| Formula | System | Method | Remark | Result |
|---|---|---|---|---|
| H adatom on Mo(321) already carrying 6.3 Br atoms/nm² | 1.11 nm² of surface per periodic cell | r2SCAN+rVV10//rev-vdW-DF2 | the same calculation in rev-vdW-DF2 missed its lab check on clean surfaces | formation energy (against H2(g)) -0.76 eV; change in adsorption energy from the clean surface (positive if weaker) 0.13 eV |
| excess Ni atom in non-crystalline Zn2SiO4 | net charge +2, mean of the cells | DFT-r2SCAN | not checked against measurements; a learned potential made the glass | barrier to migrate 10 Å from its lowest site 2.42 eV |
| surface-hydroxylated m-HfO2(001) (7.6 OH_br/nm²) | N atom (in C12H29N3Ta; bonded to C and Ta) of the adsorbed product of the step O-H* + Ta(NtBu)(NEt2)3 → O-Ta(NtBu)(NEt2)2* + HNEt2, 0.95 nm⁻² coverage | PBEsol ΔSCF on r2SCAN+rVV10 geometries | its lab check passed, but had no case like this; the product may have lower forms | core-level N 1s binding energy (from the vacuum level of the adsorbate-free surface, calibrated to one measured line) 401.61 eV |
| a-In-Zn-O (cation ratio In:Zn = 1:5) | Zn atom (bonded to 4 O; 3.77 Å from the defect) at an O vacancy with one H 2.7 Å away (charge -1; as H on metal; the missing O was bonded to 4 Zn; the metals nearest to the vacant site are Zn at 1.6 Å, Zn at 1.7 Å, Zn at 1.7 Å, Zn at 2.8 Å and Zn at 3.1 Å) | DFT-r2SCAN | not checked against measurements; a learned potential made the glass; metals trap two of the electrons, and in HSE06 such forms are almost never as stable as charge +1; without the cell's charged background, about 0.2 eV higher per unit of positive charge; with the core hole its sign may differ | initial-state Zn 1s binding-energy shift (relative to its element's mean in the defect-free film) 0.30 eV; initial-state Zn 1s binding-energy shift (relative to the same atom without the defect) 0.11 eV |